formula  space group  case  method  remark  result
hydroxylated monoclinic HfO₂(1̄11) surface (2.3 terminal OH/nm², 2.3 bridging OH/nm²)  -  F atom (bonded to Cl, and to Hf of the surface) of intact adsorbed ClF3, coverage 0.76 per nm²  HSE06 ΔSCF on r2SCAN+rVV10 geometries  its lab check passed, but had no case like this; partly dissociated, with a bond stretched by over 18%; at best metastable, as a reacted form is lower; less sure, as electrons probably drifted into a level that the hole pulls down  core-level F 1s binding energy (from the vacuum level of the adsorbate-free surface, calibrated to one measured line) 691.06 eV
zinc-blende SiGe  F4̄3m  Auᵢ migration, an ordered alloy, path: the lowest for long-range travel, charge +1  hybrid DFT (HSE06)  a rival form or path lies close; not checked against measurements  lowest principal value of the saddle's elastic dipole less the ground state's orientation average (positive if it expands the crystal) -2.5 eV; middle principal value of the saddle's elastic dipole less the ground state's orientation average (positive if it expands the crystal) -1.6 eV; highest principal value of the saddle's elastic dipole less the ground state's orientation average (positive if it expands the crystal) -0.7 eV
gaseous RuH2(CO)  -  name: carbonyldihydridoruthenium  B2GP-PLYP-D3(BJ)//ωB97X-D3(BJ)  not checked against measurements; a ground state's spin is unsure  adiabatic ionization energy (the cation is rearranged) 8.32 eV
gas-phase reaction AsMe2(NEt2) → AsMe2 + NEt2  -  -  a collision-limit estimate on ωB97M(2)//PBE0-D3(BJ)  not checked against measurements  log10 of an upper bound on the high-pressure rate constant in s⁻¹ (200 °C) -7.0; log10 of an upper bound on the high-pressure rate constant in s⁻¹ (300 °C) -2.3; log10 of an upper bound on the high-pressure rate constant in s⁻¹ (400 °C) 0.9
beta-Ga2O3  C2/m  Cu migration by the interstitial mechanism, path: the lowest for long-range travel along one line, charge +1  DFT (PBEsol)  not checked against measurements  migration barrier 0.21 eV; migration volume (positive if pressure raises the barrier) -0.3 Å³; slope of the migration barrier with tensile biaxial strain in the (001) plane 8 meV/%; slope of the migration barrier with tensile strain under uniaxial stress along [100] -3 meV/%
isolated neutral S–Cs diatomic system  -  lowest electronic state found  scalar-relativistic r2SCAN  -  highest occupied orbital energy (2 Å apart) -3.53 eV; highest occupied orbital energy (2.2 Å apart) -4.38 eV; highest occupied orbital energy (2.4 Å apart) -4.63 eV
Sb_Sn in free-standing monolayer SnO  -  -  hybrid DFT (HSE06)  such values missed their lab check  transition level above valence band (+1/-1) 2.55 eV; transition level below conduction band (+1/-1) 1.45 eV; transition level relative to the vacuum level (+1/-1) -3.55 eV
decomposition of surface-bound CH₂CHCH to surface-bound CHCHCH and hydrogen adatom on Ni(111)  -  -  harmonic transition-state theory on r2SCAN+rVV10//rev-vdW-DF2  the same calculation in rev-vdW-DF2 missed its lab check on barriers  log10 of the forward rate constant in s⁻¹ (200 °C) 8.9; log10 of the forward rate constant in s⁻¹ (300 °C) 9.7; log10 of the forward rate constant in s⁻¹ (400 °C) 10.3; log10 of the backward rate constant in s⁻¹ (300 °C, per site at unit coverages) 8.4
gas-phase dissociative electron attachment e⁻ + Hacnac → acnac + H⁻  -  parent molecule: 4-methylamino-3-penten-2-one, acnac: the neutral radical of the 4-methylamino-3-penten-2-onato ligand  ωB97M-V//ωB97X-D3(BJ)  not checked against measurements  thermochemical threshold energy at 0 K 3.31 eV
Ge  Fd-3m  in tension along [110], other stresses relaxed  RPBE  -  true tensile stress (at 15% tensile strain) 9.79 GPa; true tensile stress (at 17.5% tensile strain) 10.3 GPa; true tensile stress (at 20% tensile strain) 10.5 GPa; true tensile stress (at 22.5% tensile strain) 10.6 GPa; true tensile stress (at 25% tensile strain) 10.7 GPa; true tensile stress (at 27.5% tensile strain) 10.4 GPa
Al(CH3CH(CH2)CH3)2(CH2CHCH2) adsorbed on Al/Ir-terminated IrAl(110)  -  -  rev-vdW-DF2  a pose with a barely broken bond is lower; some starts fell apart, so it may be short-lived  shortest bond from adsorbate Al to surface Ir 2.54 Å; shortest bond from adsorbate Al to surface Al 2.83 Å; shortest bond from adsorbate C to surface Al 2.26 Å; shortest bond from adsorbate C to surface Ir 2.21 Å; longest Al-C bond length within the adsorbate 2.23 Å; longest C-C bond length within the adsorbate 1.53 Å
pristine TiN(100)  -  reaction [C2H6N]* + Mo(PhEt)2 → [C2H6N]Mo(PhEt)* + PhEt (Mo(PhEt)2 = bis(ethylbenzene)molybdenum) at a full inhibitor layer of bis(dimethylamino)dimethylsilane (bound by SiMe2(NMe2)2 → SiC4H12N* + C2H6N*; 1.1 per nm²), less one molecule per cell,, 1.78 nm² cell  optB88-vdW//r2SCAN+rVV10  not checked against measurements; from a constrained structure, not a true saddle; its electronic state is in doubt; the true top may be higher  activation barrier (from the adsorbed state) 2.16 eV
gaseous Si(NMe2)3⁻  -  singlet, anion of: tris(dimethylamido)silicon  ωB97X-D3(BJ)  -  Hirshfeld charge on the Si atom 0.02 e; least positive Hirshfeld charge on one dimethylamido ligand -0.34 e; most positive Hirshfeld charge on one dimethylamido ligand -0.33 e
glassy InGaZnO₄  -  Zn atom (neighbours O at 1.91, 1.98 and 2.01 Å; H at 1.74 Å; nearest metal Ga at 2.91 Å; 1.74 Å from the defect) at an O vacancy holding two H (charge +2; as one H on metal and a hydroxyl; the missing O was bonded to 2 In, 1 Ga and 1 Zn; nearest metals In at 2.0 Å, Zn at 2.1 Å, Ga at 2.3 Å, In at 2.8 Å and Zn at 3.2 Å)  HSE06 ΔSCF on r2SCAN geometries  not checked against measurements; a learned potential made the glass; without the cell's charged background, about 0.2 eV higher per unit of positive charge  core-level Zn 2p binding-energy shift (relative to its element's mean in the defect-free film) 0.44 eV
bare α-quartz SiO2(0001), closed by siloxane bridges  -  etch step (*O)4Si + H2O(g) → (*O)3Si(OH) + *OH (H2O breaking the Si-O back bond), 1.44 nm² cell  r2SCAN+rVV10  charges from the smooth valence density  total Bader charge of the atoms that came from the gas (with the products adsorbed) -0.13 e
Al  Fm3̄m  free-standing wire, 2.11 nm across and running along [100],, 88 atoms per repeat, 300 K, current along the wire  RPBE on rescaled r2SCAN geometries  not checked against measurements; the k-mesh may miscount a channel  ballistic conductance (Fermi level shifted by -0.2 eV) 49.6 G₀; ballistic conductance (Fermi level shifted by -0.1 eV) 52.8 G₀; ballistic conductance (Fermi level shifted by +0.1 eV) 46.5 G₀; ballistic conductance (Fermi level shifted by +0.2 eV) 45.7 G₀
Si  -  complex formed by substitutional bismuth and a vacancy, net spin 1 μB at charge 0 and 2 μB at charge -1  hybrid DFT (HSE06)  the spin is unsure; may be a broken-symmetry spin state; such barriers missed their lab check, and real ones can be far lower  classical capture barrier from the configuration-coordinate curves (electron capture at charge 0) 0.35 eV; Marcus capture barrier (electron capture at charge 0) 0.19 eV; Marcus capture barrier (hole capture at charge -1) 1.02 eV
decomposition of surface-bound MoOCl₄ to surface-bound MoOCl₃ and Cl on Mo(110) with 5.3 coadsorbed NH per nm²  -  1.12 nm² cell  optB88-vdW//rev-vdW-DF2  the same calculation in rev-vdW-DF2 missed its lab check on clean surfaces' barriers; the layer rearranges into a higher form than its reference, and a lower one may exist; no saddle, as the path falls straight to the products  energy of the proposed path's top relative to the gas-phase reactant -5.59 eV
antimony adatom on free-standing single-layer 1T-SnS₂  -  -  rev-vdW-DF2  depends on the cell's size; a carrier spreads over the cell; not checked against measurements  binding energy of the free neutral atom to the sheet (positive if bound) 1.74 eV
4H-SiC (P63mc) with Bi on 2.08% of the C sites (1.0×10²¹ cm⁻³)  -  periodic array of neutral dopants, site beside 4 Si (hexagonal), at the undoped r2SCAN lattice, site symmetry 3m  DFT (r2SCAN)  the same calculation in HSE06 missed its lab check; another form is close in energy, and other methods may prefer it  change from spin-orbit coupling in the optical effective mass (undoped host with as many electrons in rigid bands) 0.0 %
aqueous half-reaction [SeO2(OH)2] + 2 H⁺ + 2 e⁻ ⇌ [SeO(OH)2] + H2O  -  -  ωB97M-V/SMD//B3LYP-D4 with 12 explicit outer waters plus a DLPNO-CCSD(T) correction found without them  the method's mean absolute error on like measurements is 0.09 V; a structure keeps a stray imaginary mode; a species often fell apart among outer waters  standard reduction potential vs SHE 1.15 V
180° domain wall parallel to (213̄0) in Al₀.₅₀₀Ga₀.₅₀₀N (wurtzite, P6_3mc)  -  an IDB* with a kink every 2½ cells, whose step moves those kinks, one random arrangement of 216 sites  r2SCAN+rVV10  -  mean bond length of Al (inside a domain) 1.892 Å; mean bond length of Ga (inside a domain) 1.943 Å; mean bond length of Al (at the wall) 1.887 Å; mean bond length of Ga (at the wall) 1.935 Å
hydrogenated amorphous carbon (a-C:H) with 36% H (modelled as C96H54)  -  reaction C=C + HF → C(F)-CH of one molecule with one C=C bond, at one 1.34 Å bond picked as typical, with the attacked C bonded to 3 C, and the double bond's other C to 1 H and 2 C at angles of 118° and 118° to the bond  r2SCAN on r2SCAN+rVV10 geometries  barely checked against measurements; the glass is a bond-switching model; probably about 0.2 eV too low, to judge by coupled cluster on molecules  transition-state energy (relative to the free gas and the empty glass) 1.97 eV; activation barrier (from the molecule's lowest state beside the bond) 0.80 eV
isolated neutral Ca–Te diatomic system  -  lowest electronic state found, relative to the separate atoms  scalar-relativistic r2SCAN  not checked against measurements  interaction energy (0.25 Å apart) 10672.5 eV; interaction energy (0.3 Å apart) 6971.8 eV; interaction energy (0.35 Å apart) 4702.6 eV; interaction energy (0.4 Å apart) 3304.4 eV; interaction energy (0.45 Å apart) 2404.8 eV; interaction energy (0.5 Å apart) 1803.1 eV